Crystal & Space group & System & Functional & Net spin moment of the cell [μB] & Largest spin moment on one atom [μB] \\
\hline
Sr₃Ga₃N₅ & No. 2 & neutral N-site vacancy (V(N)) (site 2 of 5), 44-atom supercell & r2SCAN+D3(BJ) & 1 & 0.084 \\
HgMnO₃ & No. 148 & neutral Mn antisite on the Hg site (Mn(Hg)), 30-atom supercell & LDA+U & 5 & 4.634 \\